## Ta<sub>3</sub>Nb<sub>3</sub>As<sub>3</sub>Sb<sub>2</sub>P (space group C2)
PET-MAD-S 1.6+D3(BJ) (machine-learned potential) results
lowest optical phonon at the zone centre (negative if imaginary): 84.02 cm⁻¹

## Bi2OS2 (space group P4/nmm), +3% biaxial strain in the (001) plane, other dimensions held
HSE06+D3 results
lowest optical phonon at the zone centre (negative if imaginary): -116.7 cm⁻¹

## Al2CO (space group P-4m2)
PET-OMat-S (machine-learned potential) results
lowest optical phonon at the zone centre (negative if imaginary): 299.9 cm⁻¹
mean lattice thermal conductivity at 300 K: 45.90 W/(m K)
lattice thermal conductivity across the c axis at 300 K: 51.83 W/(m K)
lattice thermal conductivity along the c axis at 300 K: 34.05 W/(m K)
mean lattice thermal conductivity at 300 K with a single isotope of each element: 45.98 W/(m K)

## PtPd2Al (space group P4/mmm)
hybrid DFT (HSE06) results
lowest optical phonon at the zone centre (negative if imaginary): 108.7 cm⁻¹